When Tl$_{3}$SeF (100) (No. 11) (film 15.2 angstroms in thickness) is calculated with DFT (PBEsol), the conduction band minimum below the vacuum level is 3.21 eV.

When Al$_{6}$PAs$_{5}$ (010) (No. 8) (film 18.0 angstroms in thickness) is calculated with hybrid DFT (HSE06), the conduction band minimum below the vacuum level is 4.24 eV.

We ran hybrid DFT (HSE06) on the (001) surface of EuHfS3 (Pnma) (12.9 Å film) and found that its conduction band minimum below the vacuum level is 3.99 eV.

We ran hybrid DFT (HSE06) on Mg$_{2}$HgZnSe$_{4}$ (100) (No. 121) (film 5.9 angstroms in thickness) and found that its conduction band minimum below the vacuum level is 4.81 eV.